First-principles data

formula	system	method	remark	binding energy of occupied level 13 (counted from the highest, with levels of like energy grouped) [eV]	binding energy of occupied level 14 (counted from the highest, with levels of like energy grouped) [eV]	binding energy of occupied level 15 (counted from the highest, with levels of like energy grouped) [eV]	binding energy of occupied level 16 (counted from the highest, with levels of like energy grouped) [eV]	binding energy of occupied level 17 (counted from the highest, with levels of like energy grouped) [eV]	binding energy of occupied level 18 (counted from the highest, with levels of like energy grouped) [eV]
gaseous Mo(PhEt)(CO)2	name: dicarbonyl(ethylbenzene)molybdenum	G0W0@ωB97X-D3(BJ)//ωB97X-D3(BJ)	not checked against measurements	15.3	16.1	17.6	17.6	19.4	20.2